DFT results

r2SCAN+rVV10 gives an unsupported 5-cation-layer HfO2 (-111) slab cleaved from the monoclinic P21/c phase (with 1 adsorbed NH3 per face in a 44 Å² surface unit cell) (remark: not checked against measurements) an average bond length d_avg in cation layer 1 from the surface (mean of both sides of the slab) of 2.124 angstrom, an average bond length d_avg in cation layer 2 from the surface (mean of both sides of the slab) of 2.126 angstrom and an average bond length d_avg in cation layer 3 from the surface (mean of both sides of the slab) of 2.126 angstrom.